MgVO3 (Cmcm), (010) surface, 5.1 Å film | PBEsol | E_vac − E_VBM: 4.3 eV
WReS4 (tungsten rhenium sulfide), sheet | r²SCAN+SOC | E_vac − E_VBM: 5.9 eV
InAl4PSb4(100) surface (I-4, #82), 9.6 Å thin film | MGGAC | E_vac − E_VBM: 5.4 eV
Rb2NiBr4Cl2(101) surface (I4/mmm, #139), 17.3 Å thin film | PBEsol | E_vac − E_VBM: 5.9 eV
Mo2SSeTe2 (Cm, #8), sheet, 4-layer | r2SCAN (remark: doubtful) | E_vac − E_VBM: 5.2 eV
CaHI, sheet | MGGAC | E_vac − E_VBM: 7.2 eV
cubic CaF2(311) surface, 11.5 Å thin film | HISS | E_vac − E_VBM: 9.6 eV; vs experimental value: CaF2 (Fm-3m): ionisation energy 11.96 eV (printed as work function, Fermi energy plus half the gap)
WMoSSe3 (Pm, #6), sheet, 2-layer | HSE06@PBE (remark: doubtful) | E_vac − E_VBM: 5.6 eV